First-principles data

bare W(110), reaction HfCp2Cl2 → C10H9Cl2Hf* + H* (by C-H scission; HfCp2Cl2 = dichlorobis(cyclopentadienyl)hafnium) at a full inhibitor layer of aniline (bound by aniline → C6H6N* + ½ H2; 2.7 per nm²), 1.48 nm² cell, gas at 10 Pa by transition-state theory on optB88-vdW//r2SCAN+rVV10 (remark: not checked against measurements; with estimated vibrations) -> Arrhenius activation energy for reaction from the adsorbed state (250 °C) 1.76 eV, log k (base 10, k in s⁻¹) for the surface reaction from the adsorbed state at 250 °C -5.0, decadic logarithm of the reverse reaction rate constant, k in s⁻¹, at 250 °C 1.3, log10 of the reaction probability at 250 °C -13.9
α-cristobalite SiO2(101) with 4.9 Si-H per nm², reaction Si-H* + RuO4 → Si-(RuO4·H)*, 1.63 nm² cell, gas at 10 Pa by transition-state theory on optB88-vdW//r2SCAN+rVV10 (remark: r2SCAN+rVV10 missed its lab check on sticking probabilities; a lower, reacted state exists) -> Arrhenius activation energy for reaction from the adsorbed state (250 °C) 0.38 eV, log k (base 10, k in s⁻¹) for the surface reaction from the adsorbed state at 250 °C 8.2, decadic logarithm of the reverse reaction rate constant, k in s⁻¹, at 250 °C -14.3, log10 of the reaction probability at 250 °C -4.3
Si(110), with one H on each top Si atom, reaction Si-H* + HfCl4 → Si-Cl* + HfHCl3, 1.25 nm² cell, gas at 10 Pa by transition-state theory on rev-vdW-DF2//r2SCAN+rVV10 (remark: this method missed its lab check on sticking probabilities) -> Arrhenius activation energy for reaction from the adsorbed state (250 °C) 1.32 eV, log k (base 10, k in s⁻¹) for the surface reaction from the adsorbed state at 250 °C -0.8, decadic logarithm of the reverse reaction rate constant, k in s⁻¹, at 250 °C 9.5, log10 of the reaction probability at 250 °C -14.5
clean (110) surface of NiAl, reaction BuSH → SBu* + H* (by S-H scission; BuSH = butanethiol), 0.92 nm² periodic slab, gas held at 10 Pa by transition-state theory on optB88-vdW//r2SCAN+rVV10 (remark: r2SCAN+rVV10 missed its lab check on sticking probabilities; an unconfirmed saddle; with estimated vibrations) -> Arrhenius activation energy for reaction from the adsorbed state (250 °C) 0.25 eV, log k (base 10, k in s⁻¹) for the surface reaction from the adsorbed state at 250 °C 10.5, decadic logarithm of the reverse reaction rate constant, k in s⁻¹, at 250 °C 3.7, log10 of the reaction probability at 250 °C -0.2
hexagonal La2O3(0001) surface with a hydroxyl density of 10.0 OH/nm², reaction [C6H6N]* + Ru(EtCp)2 → EtCp* + [C6H6N]Ru(EtCp) (Ru(EtCp)2 = bis(ethylcyclopentadienyl)ruthenium) at a full inhibitor layer of aniline (bound by aniline + OH* → C6H6N* + H2O; 3.3 per nm²), 1.20 nm² periodic slab, gas held at 10 Pa by transition-state theory on rev-vdW-DF2//r2SCAN+rVV10 (remark: not checked against measurements; from a constrained structure, not a true saddle; the slab has a lower form; the surface has many forms, and lower ones may exist; with estimated vibrations) -> Arrhenius activation energy for reaction from the adsorbed state (250 °C) 5.60 eV, log k (base 10, k in s⁻¹) for the surface reaction from the adsorbed state at 250 °C -41.1, log10 of the reaction probability at 250 °C -53.8
a-HfO2 (6.7 OH/nm²), reaction [C8H17O3P]H* + HfCp(NMe2)3 → [C8H17O3P]Hf(C5H5)(NMe2)2* + HNMe2 (HfCp(NMe2)3 = (cyclopentadienyl)tris(dimethylamido)hafnium) at a full inhibitor layer of octylphosphonic acid (bound by OctPO3H2 + OH* → PC8H17O3* + H* + H2O; 5.0 per nm²), less one molecule per cell,, 1.19 nm² periodic slab, gas held at 10 Pa by transition-state theory on rev-vdW-DF2//r2SCAN+rVV10 (remark: not checked against measurements; from a constrained structure, not a true saddle; one patch of a glass that a learned potential made; the reference layer relaxed to a lower form; with estimated vibrations) -> Arrhenius activation energy for reaction from the adsorbed state (250 °C) 5.25 eV, log k (base 10, k in s⁻¹) for the surface reaction from the adsorbed state at 250 °C -42.5, log10 of the reaction probability at 250 °C -55.7
bare Cu(110), reaction Hf(NMe2)4 → C8H23HfN4* + H* (by C-H scission; Hf(NMe2)4 = tetrakis(dimethylamido)hafnium) at a full inhibitor layer of aniline (bound by aniline → C6H6N* + ½ H2; 3.7 per nm²), 1.08 nm² cell, gas at 10 Pa by transition-state theory on optB88-vdW//r2SCAN+rVV10 (remark: not checked against measurements; with estimated vibrations) -> Arrhenius activation energy for reaction from the adsorbed state (250 °C) 1.26 eV, log k (base 10, k in s⁻¹) for the surface reaction from the adsorbed state at 250 °C -2.3, decadic logarithm of the reverse reaction rate constant, k in s⁻¹, at 250 °C 8.4, log10 of the reaction probability at 250 °C -12.6
clean (110) facet of Mo, reaction Al(iBu)3 → Al(iBu)2* + iBu* (Al(iBu)3 = triisobutylaluminium) at a full inhibitor layer of (dimethylamino)trimethylsilane (bound by SiMe3(NMe2) → SiC5H14N* + ½ H2; 2.0 per nm²), less one molecule per cell,, 1.54 nm² periodic slab, gas held at 10 Pa by transition-state theory on optB88-vdW//r2SCAN+rVV10 (remark: not checked against measurements; with estimated vibrations) -> Arrhenius activation energy for reaction from the adsorbed state (250 °C) 0.19 eV, log k (base 10, k in s⁻¹) for the surface reaction from the adsorbed state at 250 °C 11.2, decadic logarithm of the reverse reaction rate constant, k in s⁻¹, at 250 °C 8.3, log10 of the reaction probability at 250 °C 0.0